Simulation summary

Within PBEsol, monoclinic Co1 Hf4 Ir7 [C2/m] is found to have an average Hf-site bond length (16 nearest neighbors) of 3.044 Å.